Calculations on Bi<sub>5</sub>SbS<sub>2</sub>Te<sub>7</sub> (Cm) with rVV10 yield a formation enthalpy of -0.24 eV per atom.

Calculations on Ta<sub>2</sub>RuPt (C2/m) with r2SCAN yield a formation enthalpy of -0.49 eV per atom.

With r2SCAN, we obtain for Zr<sub>3</sub>ZnO (Cmcm) a formation enthalpy of -1.34 eV per atom.

Calculations on Pt<sub>6</sub>CoAl<sub>2</sub> (Fmmm) with PET-OMat-S (machine-learned potential) yield a formation enthalpy of -0.58 eV per atom.

Calculations on Ba<sub>4</sub>SrCa<sub>2</sub> (R-3m) with PET-MAD-S 1.6 (machine-learned potential) yield a formation enthalpy of 0.02 eV per atom.

Calculations on MgLa<sub>2</sub> (Cmcm) with MACE-MPA-0 (machine-learned potential) yield a formation enthalpy of -0.07 eV per atom.

Calculations on Sr2SnTe3 (C2/c) with SOGGA (remark: doubtful: it includes the strain energy of another functional's geometry) yield a formation enthalpy of -1.16 eV per atom.

With PET-OMat-S (machine-learned potential), we obtain for Ir4Pt5 (I4/mmm) a formation enthalpy of 0.06 eV per atom.

Calculations on a 2D form of HfSnPtS<sub>6</sub> (P312) (1 layer thick) with r2SCAN+rVV10+SOC yield a formation enthalpy of -0.87 eV per atom.

Calculations on WSSe (Pnma) with SevenNet-0 (machine-learned potential) (remark: doubtful: it includes the strain energy of another functional's geometry) yield a formation enthalpy of -0.74 eV per atom.

Calculations on Mo<sub>2</sub>Rh<sub>12</sub>SnGe (I4/mmm) with PET-MAD-S 1.6 (machine-learned potential) yield a formation enthalpy of -0.29 eV per atom.

With OFR2, we obtain for Ir<sub>6</sub>Zn<sub>3</sub>Al<sub>2</sub>Ga (Cmmm) a formation enthalpy of -0.53 eV per atom.